Computed values

compound; space group; case; method; E_surf [J/m^2]
tetragonal Ag2CuTaTe4; P-42m; (110) face; r2SCAN+rVV10; 0.56